compound & symmetry & system & functional & calculated E$_{gap}$ [eV] \\
\hline
La2Pd2Sn & Immm & - & HISS+SOC & 0.0 \\
MgZrZn2 & Amm2 & - & hybrid DFT (HSE06) & 0.0 \\
Na2AuCoO4 & Cm & - & hybrid DFT (HSE06) & 3.7 \\
Zn$_2$CdMgS$_4$ & P$\bar{4}$2m & ε$_{biax}$ = +1% in the (001) plane & DD-r2SCANH & 3.8 \\